{"compound": "Sc4CN", "space_group": "C2/m", "system": "(010)-oriented surface, 6.5 Å film", "method": "r2SCAN meta-GGA", "calculated VBM–CBM gap [eV]": 0.00}